Simulation summary

According to PBEsol (partly with r2SCAN force constants) + T-matrix and Boltzmann transport, a substitutional Ti impurity at the C site (Ti_C) in 3C-SiC (F-43m, cubic) (relaxed off-site Ti, interstitial–vacancy-like configuration, defect charge +2, excluding scattering by free electrons and holes) (remark: the same calculation in r2SCAN missed its lab check on dopants that give free carriers; the defect's scattering is probably a little low; may not be converged in the phonon mesh; from a small supercell, whose images affect the defect strongly) has a κ_lat(300 K) at a defect concentration of 1×10¹⁷ cm⁻³ of 480 W m-1 K-1, a lattice thermal conductivity at 300 K for a defect concentration of 1 × 10¹⁸ cm⁻³ of 458 W m-1 K-1, a lattice thermal conductivity at 300 K for a defect concentration of 1 × 10¹⁹ cm⁻³ of 344 W m-1 K-1 and a lattice thermal conductivity κL (300 K, 1e20 defects/cm³) of 170 W m-1 K-1.

According to HSE06 (partly with r2SCAN force constants) + T-matrix and Boltzmann transport, a substitutional Ti impurity at the Mg site (Ti_Mg) in MgO (+2 charge state, excluding phonon scattering by free carriers) (remark: the same calculation in r2SCAN missed its lab check on dopants that give free carriers; the defect's scattering is probably a little low) has a κ_lat(300 K) at a defect concentration of 1×10¹⁷ cm⁻³ of 54.8 W m-1 K-1, a lattice thermal conductivity at 300 K for a defect concentration of 1 × 10¹⁸ cm⁻³ of 54.7 W m-1 K-1, a lattice thermal conductivity at 300 K for a defect concentration of 1 × 10¹⁹ cm⁻³ of 53.4 W m-1 K-1, a lattice thermal conductivity κL (300 K, 1e20 defects/cm³) of 44.7 W m-1 K-1 and a lattice thermal conductivity at 300 K for a defect concentration of 1 × 10²¹ cm⁻³ of 26.5 W m-1 K-1.

According to r2SCAN + T-matrix and Boltzmann transport, a substitutional Hf impurity at the Zn site (Hf_Zn) in ZnO (defects of charge +2 at 1×10²⁰ cm⁻³, no scattering by free electrons or holes, mean over crystal directions) (remark: this method missed its lab check on dopants that give free carriers; the defect's scattering is probably a little low; the change in the bonds probably reaches beyond the atoms calculated) has a κL (300 K, boundary MFP 20 nm) of 8.69 W m-1 K-1, a κL (300 K, boundary MFP 100 nm) of 14.4 W m-1 K-1 and a κL (300 K, boundary MFP 1000 nm) of 19.7 W m-1 K-1.

According to r2SCAN + T-matrix and Boltzmann transport, a substitutional Ta impurity at the B site (Ta_B) in cubic BN (net charge +2 per defect, number density 1 x 10^20/cm^3, scattering by free charge carriers excluded) (remark: this method missed its lab check on dopants that give free carriers; the defect's scattering is probably a little low) has a κL (300 K, defect IFC perturbation only) of 313 W m-1 K-1.

According to PBEsol (partly with r2SCAN force constants) + T-matrix and Boltzmann transport, Mo on In's site in zinc-blende InP (F-43m) (charge +1, 2 unpaired electrons, no free-carrier scattering, 1e20 defects/cm³) (remark: the same calculation in r2SCAN missed its lab check on dopants that give free carriers; leaves out scattering by the defect's spin or reorientation) has a κL (300 K, defect mass perturbation only) of 46.7 W m-1 K-1.

According to r2SCAN + T-matrix and Boltzmann transport, a substitutional C impurity at the B site (C_B) in zinc-blende BP (F-43m, cubic) (+1 charge state, excluding phonon scattering by free carriers) (remark: this method missed its lab check on dopants that give free carriers) has a κ_lat(300 K) at a defect concentration of 1×10¹⁷ cm⁻³ of 473 W m-1 K-1, a lattice thermal conductivity at 300 K for a defect concentration of 1 × 10¹⁸ cm⁻³ of 473 W m-1 K-1, a lattice thermal conductivity at 300 K for a defect concentration of 1 × 10¹⁹ cm⁻³ of 470 W m-1 K-1, a lattice thermal conductivity κL (300 K, 1e20 defects/cm³) of 448 W m-1 K-1 and a lattice thermal conductivity at 300 K for a defect concentration of 1 × 10²¹ cm⁻³ of 335 W m-1 K-1.

At the r2SCAN + T-matrix and Boltzmann transport level, a substitutional P impurity at the Ga site (P_Ga) in corundum-type Ga₂O₃ (direction-averaged value for charge-neutral defects) (remark: this method missed its lab check) shows a κ_lat(300 K) at a defect concentration of 1×10¹⁷ cm⁻³ of 16.3 W m-1 K-1, a lattice thermal conductivity at 300 K for a defect concentration of 1 × 10¹⁸ cm⁻³ of 16.3 W m-1 K-1, a lattice thermal conductivity at 300 K for a defect concentration of 1 × 10¹⁹ cm⁻³ of 16.1 W m-1 K-1, a lattice thermal conductivity κL (300 K, 1e20 defects/cm³) of 14.2 W m-1 K-1 and a lattice thermal conductivity at 300 K for a defect concentration of 1 × 10²¹ cm⁻³ of 8.78 W m-1 K-1.

At the r2SCAN + T-matrix and Boltzmann transport level, Co on Al's site in α-Al2O3 (R-3c) (charge -1, 3 unpaired electrons, no free-carrier scattering, 1e20 defects/cm³, averaged over directions) (remark: this method missed its lab check on dopants that give free carriers; leaves out scattering by the defect's spin or reorientation) shows a κL (300 K, defect mass perturbation only) of 36.0 W m-1 K-1.

At the PBEsol (partly with r2SCAN force constants) + T-matrix and Boltzmann transport level, a substitutional Si impurity at the Sn site (Si_Sn) in rutile SnO₂ (isotropic average, with 1e20 neutral defects per cm³) (remark: the same calculation in r2SCAN missed its lab check) shows a κL (300 K, defect mass perturbation only) of 33.4 W m-1 K-1 and a κL (300 K, defect IFC perturbation only) of 33.1 W m-1 K-1.

At the r2SCAN + T-matrix and Boltzmann transport level, interstitial W in C (Fd-3m) (neutral) (remark: this method missed its lab check) shows a κ_lat(300 K) at a defect concentration of 1×10¹⁷ cm⁻³ of 2290 W m-1 K-1, a lattice thermal conductivity at 300 K for a defect concentration of 1 × 10¹⁸ cm⁻³ of 2060 W m-1 K-1, a lattice thermal conductivity at 300 K for a defect concentration of 1 × 10¹⁹ cm⁻³ of 1230 W m-1 K-1 and a lattice thermal conductivity κL (300 K, 1e20 defects/cm³) of 336 W m-1 K-1.

At the r2SCAN + T-matrix and Boltzmann transport level, Sb on Ga's site in ZnInGaO4 (R3m) (ordered model, charge +2, no free-carrier scattering, 1e20 defects/cm³, averaged over directions) (remark: this method missed its lab check on dopants that give free carriers; the defect's scattering is probably a little low; the real, disordered material conducts heat much less well) shows a κL (300 K, defect IFC perturbation only) of 22.6 W m-1 K-1.

According to HSE06 (partly with r2SCAN force constants) + T-matrix and Boltzmann transport, C on Al's site in zinc-blende AlP (F-43m) (charge +1, no free-carrier scattering, 1e20 defects/cm³) (remark: the same calculation in r2SCAN missed its lab check on dopants that give free carriers; the defect's scattering is probably a little low) has a κL (300 K, defect IFC perturbation only) of 65.8 W m-1 K-1.

At the r2SCAN + T-matrix and Boltzmann transport level, a substitutional F impurity at the As site (F_As) in AlAs (q = +2, F relaxed off-site, no electron–phonon scattering) (remark: this method missed its lab check on dopants that give free carriers; the defect's scattering is probably a little low) shows a κ_lat(300 K) at a defect concentration of 1×10¹⁷ cm⁻³ of 99.9 W m-1 K-1, a lattice thermal conductivity at 300 K for a defect concentration of 1 × 10¹⁸ cm⁻³ of 94.6 W m-1 K-1, a lattice thermal conductivity at 300 K for a defect concentration of 1 × 10¹⁹ cm⁻³ of 66.3 W m-1 K-1, a lattice thermal conductivity κL (300 K, 1e20 defects/cm³) of 26.1 W m-1 K-1 and a lattice thermal conductivity at 300 K for a defect concentration of 1 × 10²¹ cm⁻³ of 8.66 W m-1 K-1.

At the r2SCAN + T-matrix and Boltzmann transport level, a substitutional B impurity at the Be site (B_Be) in wurtzite BeO (net charge +1 per defect, number density 1 x 10^20/cm^3, scattering by free charge carriers excluded) (remark: this method missed its lab check on dopants that give free carriers; the defect's scattering is probably a little low) shows a 300 K lattice thermal conductivity k⊥c of 256 W m-1 K-1 and a c-axis lattice thermal conductivity κL at 300 K of 250 W m-1 K-1.

At the PBEsol (partly with r2SCAN force constants) + T-matrix and Boltzmann transport level, a substitutional B impurity at the N site (B_N) in beta-Si₃N₄ (P6₃/m, hexagonal) (N(2c) site on the threefold axis, neutral, off-center B, directionally averaged) (remark: the same calculation in r2SCAN missed its lab check; this method makes the pure crystal's conductivity far too high) shows a κ_lat(300 K) at a defect concentration of 1×10¹⁷ cm⁻³ of 163 W m-1 K-1, a lattice thermal conductivity at 300 K for a defect concentration of 1 × 10¹⁸ cm⁻³ of 162 W m-1 K-1, a lattice thermal conductivity at 300 K for a defect concentration of 1 × 10¹⁹ cm⁻³ of 152 W m-1 K-1, a lattice thermal conductivity κL (300 K, 1e20 defects/cm³) of 107 W m-1 K-1 and a lattice thermal conductivity at 300 K for a defect concentration of 1 × 10²¹ cm⁻³ of 50.6 W m-1 K-1.

According to r2SCAN + T-matrix and Boltzmann transport, a substitutional Sb impurity at the Si site (Sb_Si) in zinc-blende Ge₀.₅Si₀.₅ (ordered structure, +1 charge state, defect concentration 1×10²⁰ cm⁻³, electron-phonon scattering neglected) (remark: this method missed its lab check on dopants that give free carriers; the real, disordered material conducts heat much less well) has a κL (300 K, defect mass perturbation only) of 57.1 W m-1 K-1 and a κL (300 K, defect IFC perturbation only) of 103 W m-1 K-1.